Within HISS, intermetallic Zr8Ir5RhMn2 [Cm] is found to have a net magnetic moment μ of 0.42 Bohr magnetons per atom.
plutonium dodecaboride (PuB12) [Fm-3m] (+3% axial strain in the [001] direction) was studied in PBEsol, where its net magnetic moment μ equals 0.32 Bohr magnetons per atom.
intermetallic Ni2CuZn [Fm-3m] (fixed Ni2CuSn cell) was studied in PBEsol, where its net magnetic moment μ equals 0.00 Bohr magnetons per atom.
plutonium iridium silicide (PuIr2Si2) [P4/nmm] (+0.75% axial strain in the [110] direction) was studied in PBEsol (remark: not the ground state), where its net magnetic moment μ equals 1.00 Bohr magnetons per atom.
Within r²SCAN+D3(BJ), barium manganese arsenide (BaMnAs) [P4/nmm] is found to have a net magnetic moment μ of 0.94 Bohr magnetons per atom.
uranium cobalt silicide (UCo2Si2) [Fmmm] (ε_biax = +3% in the (001) plane) was studied in HSE06, where its net magnetic moment μ equals 0.30 Bohr magnetons per atom.
Within r²SCAN, Au7Co [Fm-3m] (remark: not the ground state) is found to have a net magnetic moment μ of 0.26 Bohr magnetons per atom.
vanadium disulfide (VS2) [Fmm2] was studied in PBEsol+SOC, where its net magnetic moment μ equals 0.25 Bohr magnetons per atom.
full-Heusler ZrCo2Ga was studied in LDA (remark: doubtful: the smearing may have much effect on the result), where its net magnetic moment μ equals 0.09 Bohr magnetons per atom.
Within HSE06, FeCo2Ir2ZnGa2 [P4mm] is found to have a net magnetic moment μ of 0.78 Bohr magnetons per atom.
Within PBEsol, intermetallic GdGa2 [P6/mmm] (+3% [1-100] uniaxial strain, lateral dimensions fixed) is found to have a net magnetic moment μ of 2.38 Bohr magnetons per atom.
intermetallic HfCr4In3 [P4/mmm] was studied in LDA, where its net magnetic moment μ equals 1.26 Bohr magnetons per atom.
β-cobalt pyrophosphate was studied in HSE06, where its net magnetic moment μ equals 0.55 Bohr magnetons per atom.
Within PBEsol, UPd2Pb2 [I4/mmm] is found to have a net magnetic moment μ of 0.00 Bohr magnetons per atom.
intermetallic MnPt2Co3 [C2/m] (-0.75% axial strain in the [010] direction) was studied in HSE06 (remark: doubtful: the cell isn't fully relaxed), where its net magnetic moment μ equals 1.91 Bohr magnetons per atom.
Within PBEsol, calcium rhodium aluminum oxide (Ca2RhAlO6) [C2/m] is found to have a net magnetic moment μ of 0.10 Bohr magnetons per atom.
Within r²SCAN, intermetallic V4Mo3Co [P4/mmm] is found to have a net magnetic moment μ of 0.18 Bohr magnetons per atom.
intermetallic CoNi4Pd3 [Cmmm] was studied in PBEsol, where its net magnetic moment μ equals 0.68 Bohr magnetons per atom.
intermetallic VMnCoNi [Pmmm] was studied in PBEsol (remark: doubtful), where its net magnetic moment μ equals 0.39 Bohr magnetons per atom.
K2MnGeF6 [R-3] (+1% biaxial strain in the (0001) plane) was studied in HSE06, where its net magnetic moment μ equals 0.50 Bohr magnetons per atom.
Within LDA, SrCuCl4 [I4/mcm] is found to have a net magnetic moment μ of 0.00 Bohr magnetons per atom.
Within PBEsol+SOC, intermetallic CoPtFe6 [P-6m2] (remark: not the ground state) is found to have a net magnetic moment μ of 2.25 Bohr magnetons per atom.
Within PBEsol, K2NiF4-type potassium tetrafluoromanganate(II) is found to have a net magnetic moment μ of 0.71 Bohr magnetons per atom.
Within PBEsol+SOC, intermetallic WFe2Ni [P4/mmm] is found to have a net magnetic moment μ of 0.41 Bohr magnetons per atom.
yttrium iron oxide (Y2FeO4) [I4/mmm] (under 4 GPa) was studied in BEEF-vdW, where its net magnetic moment μ equals 0.36 Bohr magnetons per atom.
MnNi5Ga4 [P4/mmm] was studied in AM05, where its net magnetic moment μ equals 0.42 Bohr magnetons per atom.
tantalum niobium chromium carbide (Ta3Nb2CrC6) [P3m1] was studied in PBEsol, where its net magnetic moment μ equals 0.13 Bohr magnetons per atom.
Within r²SCAN, Co6CAs2 [P-31m] (under 10 GPa) is found to have a net magnetic moment μ of 0.69 Bohr magnetons per atom.
Within PBEsol, intermetallic YCo3Ni2 [P6/mmm] (parallel spin alignment) is found to have a net magnetic moment μ of 0.77 Bohr magnetons per atom.
potassium silver manganese chloride (KAgMnCl6) [P312] was studied in LDA, where its net magnetic moment μ equals 0.33 Bohr magnetons per atom.
Within WC, intermetallic MnCoFe2 [P4/mmm] (+1.5% axial strain in the [001] direction) is found to have a net magnetic moment μ of 1.84 Bohr magnetons per atom.
Within LDA+U, MnC18N5H16O4 [P-1] (+3% axial strain in the [001] direction) is found to have a net magnetic moment μ of 0.09 Bohr magnetons per atom.